[DD-RSH-CAM] hafnium orthosilicate (HfSiO4) (space group I41/amd), O-site H: nearest-neighbour distance d_NN of H (neighbour: Si), charge +1 = 1.53 Å, H displacement from the ideal lattice site, charge state +1 = 0.25 Å, nearest-neighbour distance d_NN of H (neighbour: Hf), charge -1 = 1.93 Å, H displacement from the ideal lattice site, charge state -1 = 1.10 Å
[DFT-HSE06] beta-silicon nitride, N-site H, Wyckoff position 2c, coordinated by 3 Si at an average distance of 1.73 Å: nearest-neighbour distance d_NN of H (neighbour: Si), charge 0 = 1.42 Å, H displacement from the ideal lattice site, charge state 0 = 0.70 Å, nearest-neighbour distance d_NN of H (neighbour: Si), charge -2 = 1.58 Å, H displacement from the ideal lattice site, charge state -2 = 1.26 Å